First-principles data

Crystal  Space group  System  Functional  Remark  Surface formation energy [J/m2]
Ti₅Te₄(101) surface  I4/m  13.8 Å thick film  vdW-DF3-opt1  doubtful: it includes the strain energy of another functional's geometry  1.4
ordered In₀.₂₅Ga₀.₇₅P₀.₇₅Sb₀.₂₅(11-20) surface  P3m1  4.0 Å thick film  HISS+SOC  doubtful: it includes the strain energy of another functional's geometry  0.5
InGaS₂Se(010) surface  Cm  3.8 Å thick film  HSE06  -  0.3
Pd₃AuBi₆Sb₂(0001) surface  R-3  4.0 Å thick film  MS-B86bl  doubtful: it includes the strain energy of another functional's geometry  0.3